Calculated properties

Q: What does ωB97M-V//r²SCAN+rVV10 give for the ligand transfer F* + BBr3 → Br* + BFBr2, which hands Br to a top Si atom (originally bonded to 3 O and 1 F) on amorphous SiO2 with 4.1 F per nm² (1.45 nm² cell) (remark: not checked against measurements; one patch of a glass that a learned potential made; the surface is metastable, as it has a lower form)?
A: The pre-reaction adsorption energy, negative for a bound state is -0.56 eV, the energy change of reaction, separated reactants to products after desorption is -0.09 eV, the energy change from the separated reactants to the products as adsorbed, desorption not included is -0.52 eV and the energy of the desorbed gaseous product relative to its adsorbed state is 0.44 eV.